DFT results

| formula | space group | system | theory | energy of formation [eV per atom] | observed |
|---|---|---|---|---|---|
| PaHfO4 | P2/c, no. 13 | - | r2SCAN | -3.76 | - |
| CaMg34B70 | P6/m | - | r2SCAN | -0.18 | - |
| B2 LaMg | - | - | r2SCAN | -0.13 | formation enthalpy = -24.3 kJ/mol (298 K) |
| Ti3Ta2Ir3O | P6_3/mcm, no. 193 | - | PBEsol | -1.08 | - |
| Al31Sn16BiTe16 | P2, no. 3 | - | HSEsol | -0.15 | - |
| SrCuSi | P2_13, no. 198 | - | r2SCAN | -0.37 | - |
| TiCo7Ga16 | I4/mmm | - | r2SCAN | -0.19 | - |
| Sc4Rh3 | Cmmm | no spin | r2SCAN | -0.86 | - |
| HfNb3Se2 | Cm, no. 8 | - | r2SCAN | -0.74 | - |
| Rb4BP2 | R-3m, no. 166 | - | r2SCAN+rVV10 | -0.39 | - |
| BaPd4Ge12 | Im-3, no. 204 | - | PBEsol | -0.31 | - |
| NiPd3Be4 | P4/mmm, no. 123 | - | r2SCAN | -0.53 | - |
| cadmium silicon diarsenide (CdSiAs2) | Pna2_1, no. 33 | - | r2SCAN | -0.20 | CdSiAs2 (I-42d): formation enthalpy = -74.5 kJ/mol, or -0.193 eV/atom |
| W3Si5B | Cmcm, no. 63 | - | r2SCAN | -0.24 | - |
| europous oxide (EuO) | Fm-3m, no. 225 | - | r2SCAN | -3.04 | formation enthalpy = -607.92 kJ/mol (298 K) |
| BaTiN2 | P4/nmm, no. 129 | - | r2SCAN | -1.53 | - |